Calculated properties

formula & space group & functional & shear modulus (Hill average) [GPa] & Young's modulus (Hill average) [GPa] & highest zone-centre vibration of the computed cell [cm⁻¹] & energy of mixing from Zr2Pt2AlBi and Hf2Pt2AlBi in the I-42d structure [meV/atom] & Poisson's ratio (Hill average) & longitudinal speed of sound in a polycrystal [km/s] \\
\hline
HfZrPt2AlBi & I-4, No. 82 & PET-MAD-S 1.6 (machine-learned potential) & 47.72 & 127.4 & 311.0 & 2.317 & 0.335 & 4.065 \\